At the WC level, a WMoC(11-20) slab (#156) (d_slab = 7.6 Å) shows a DOS near E_F (about ±0.2 eV) of 0.705 states/eV per atom.

At the DFT (PBEsol) level, a LaRuSi₃(100) slab (#107) (d_slab = 8.5 Å) shows a DOS near E_F (about ±0.2 eV) of 0.462 states/eV per atom.

At the WC level, a face-centered cubic Pd(111) slab (d_slab = 17.9 Å) shows a DOS near E_F (about ±0.2 eV) of 2.195 states/eV per atom.

According to vdW-DF2, the (001) surface of rutile VO2 (P42/mnm) (7.1 Å film) has a DOS near E_F (about ±0.2 eV) of 0.425 states/eV per atom, a degree of spin polarisation around E_F of 98.59 % and a maximum spin magnetic moment on a single atom of 0.977 μ_B.

At the revPBE level, the (110) surface of FeCoO2 (P4/mmm) (4.2 Å film) (remark: not the ground state) shows a DOS near E_F (about ±0.2 eV) of 0.513 states/eV per atom, a degree of spin polarisation around E_F of -94.07 % and a maximum spin magnetic moment on a single atom of 3.696 μ_B.

At the DFT (PBE) level, a HfZrCN(11-20) slab (#156) (d_slab = 4.8 Å) shows a DOS near E_F (about ±0.2 eV) of 0.594 states/eV per atom.

According to r2SCAN meta-GGA, an Al₂Cu(10-10) slab (#164) (d_slab = 14.7 Å) (remark: doubtful) has a DOS near E_F (about ±0.2 eV) of 0.350 states/eV per atom.

According to r2SCAN meta-GGA, La₃Sc (#44) has a DOS near E_F (about ±0.2 eV) of 1.563 states/eV per atom and an average Fermi velocity of 2.230 10⁵ m/s.

According to rev-vdW-DF2, a nanosheet of MoReS₃Se (#6) (1 ML) has a DOS near E_F (about ±0.2 eV) of 0.559 states/eV per atom.

According to optB88-vdW, TiNiGe₂ (#31) has a DOS near E_F (about ±0.2 eV) of 0.417 states/eV per atom.

At the DFT (PBE) level, a nanosheet of PtSeTe (#156) (1 ML) shows a DOS near E_F (about ±0.2 eV) of 0.309 states/eV per atom.

According to DFT-LDA, a L10 NiCu(110) slab (#123) (d_slab = 7.1 Å) (remark: doubtful) has a DOS near E_F (about ±0.2 eV) of 1.416 states/eV per atom.